YAgTe2 in P-421m, neutral Ag vacancy, Ag-rich by r2SCAN+rVV10 => ΔEf 0.58 eV
TiCoNi2 in Amm2, neutral vacant Ni site, nickel-rich environment by r²SCAN => ΔEf 1.94 eV
ZrTi5C3 in C2/m, neutral vacant Zr site, zirconium-rich environment by r²SCAN => ΔEf 4.62 eV
LaSc3Se6 in P21/m, neutral vacant Se site, selenium-rich environment by r²SCAN => ΔEf 2.35 eV